Computed values

formula  space group  system  functional  remark  average electron effective mass [m_0]
wurtz-kesterite Ag2ZnSiS4  -  +1.5% [001] uniaxial strain  HSE06 hybrid DFT  -  0.23
MgPb3S2SeTe  I4mm  -  DFT (PBEsol)  -  0.20
AlGa2N3  Cmc2_1  -3% [001] uniaxial strain  DFT (PBEsol)  -  0.24
MgSn3O4  I4mm  -  r²SCAN+D3(BJ)  -  0.46
C9H11ClN2O  P-1  pressurized to 2 GPa  HSE06+D3  doubtful  4.63
GaSeF  P6_3mc  -  r2SCAN meta-GGA  -  0.07
La2Te2HF  P-6m2  -  DFT-LDA  -  0.28
SnCdZnSe3  Imm2  -  DFT (PBEsol)  doubtful  0.29